First-principles data

amorphous In-Ga-Zn oxide (In:Ga:Zn = 10:1:1), In atom (bonded to 5 O; to 6 O without the defect; 2.80 Å from the defect) at interstitial H (charge +1; as a hydroxyl; nearest metals Zn at 2.5 Å, In at 2.8 Å, In at 2.9 Å, In at 2.9 Å and In at 3.0 Å) by HSE06 on r2SCAN geometries (remark: such values missed their lab check, which had only other elements; a learned potential made the glass) -> quadrupole coupling C_Q of ¹¹⁵In 274 MHz
amorphous InGaO_x (In/Ga = 3/1), In atom (bonded to 6 O and 1 H; to 6 O without the defect; 2.07 Å from the defect) at an O vacancy holding two H (charge +2; as one H on metal and a hydroxyl; the missing O was bonded to 3 In and 1 Ga; nearest metals In at 2.1 Å, Ga at 2.2 Å, In at 2.2 Å, In at 2.5 Å and In at 3.4 Å) by LAK on r2SCAN geometries (remark: such values missed their lab check, which had only other elements; a learned potential made the glass) -> quadrupole coupling C_Q of ¹¹⁵In -60 MHz
In-Ga-Zn oxide (amorphous, 3:2:1 metal atomic ratio), In atom (bonded to 6 O; 2.74 Å from the defect) at interstitial H (charge -1; as a hydroxyl; nearest metals In at 2.6 Å, In at 2.6 Å, Ga at 2.7 Å, In at 2.7 Å and Ga at 3.0 Å) by HSE06 on r2SCAN geometries (remark: such values missed their lab check, which had only other elements; a learned potential made the glass; it may ionize in a larger cell; metals trap two of the electrons, and in HSE06 such forms are almost never as stable as charge +1) -> quadrupole coupling C_Q of ¹¹⁵In -133 MHz
amorphous-phase In2O3, In atom (bonded to 5 O and 1 H; to 6 O without the defect; 2.44 Å from the defect) at interstitial H (charge -1; as H on metal; nearest metals In at 2.0 Å, In at 2.1 Å, In at 2.4 Å, In at 2.8 Å and In at 3.3 Å) by HSE06 on r2SCAN geometries (remark: such values missed their lab check, which had only other elements; a learned potential made the glass; usually not the lowest form at this charge) -> quadrupole coupling C_Q of ¹¹⁵In 341 MHz
amorphous InGaZnO4 cooled from the melt at 3 K/ps, In atom (bonded to 5 O; 2.84 Å from the defect) at an O vacancy holding two H (charge +2; as one H on metal and a hydroxyl; the missing O was bonded to 2 In and 2 Zn; nearest metals In at 2.1 Å, In at 2.1 Å, Zn at 2.2 Å, Zn at 2.5 Å and Ga at 3.4 Å) by LAK on r2SCAN geometries (remark: such values missed their lab check, which had only other elements; a learned potential made the glass) -> quadrupole coupling C_Q of ¹¹⁵In 261 MHz
In-Ga-Zn oxide (amorphous, 1:1:2 metal atomic ratio), In atom (bonded to 6 O; 3.82 Å from the defect) at an O vacancy (charge +2; the missing O was bonded to 1 In and 2 Ga; nearest metals Ga at 1.8 Å, In at 2.4 Å, Ga at 2.7 Å, Ga at 3.2 Å and In at 3.6 Å) by LAK on r2SCAN geometries (remark: such values missed their lab check, which had only other elements; a learned potential made the glass) -> quadrupole coupling C_Q of ¹¹⁵In 113 MHz
In-Ga-Zn oxide (amorphous, 2:1:3 metal atomic ratio), In atom (bonded to 6 O; 3.88 Å from the defect) at an O vacancy with two H 3.6 and 3.9 Å away (charge +2; as one H on metal and a hydroxyl; the missing O was bonded to 1 In and 3 Zn; the metals nearest to the vacant site are Zn at 1.7 Å, Zn at 2.2 Å, Zn at 2.2 Å, In at 2.5 Å and Zn at 3.0 Å) by r²SCAN (remark: such values missed their lab check, which had only other elements; a learned potential made the glass) -> quadrupole coupling C_Q of ¹¹⁵In 294 MHz, field-gradient asymmetry η 0.67
amorphous InGaO_x (In/Ga = 1/1), In atom (bonded to 5 O and 1 H; to 6 O without the defect; 2.09 Å from the defect) at an O vacancy with one H 3.3 Å away (charge -1; as H on metal; the missing O was bonded to 1 In and 2 Ga; the metals nearest to the vacant site are In at 1.5 Å, Ga at 1.7 Å, Ga at 2.7 Å, Ga at 3.5 Å and In at 3.7 Å) by LAK on r2SCAN geometries (remark: such values missed their lab check, which had only other elements; a learned potential made the glass; metals trap two of the electrons, and in HSE06 such forms are almost never as stable as charge +1) -> quadrupole coupling C_Q of ¹¹⁵In 213 MHz